First-principles data

| compound | space group | functional | formation energy [eV/atom] |
|---|---|---|---|
| Fe3Ni2 | No. 12 | r²SCAN | 0.0 |
| YPt3B2 | No. 191 | r²SCAN | -0.6 |